formula, case, method, remark, binding energy (positive if bound) relative to a free CH3 radical (Fermi level at the CBM of GaN) [eV]
a Ga dangling bond (backed by three N) with added CH3 near the interface of Si3N4 on the polar faces of GaN, "0.6 Å into the GaN from interface 1, the Ga face, (0001), of GaN against Si3N4", HSE06 hybrid DFT, "one site in one model; the defect moves or rebonds away from this site; the site was built around H, so may be tight; a lower structure may be missing; its depth differs with its charge; not checked against measurements", 0.52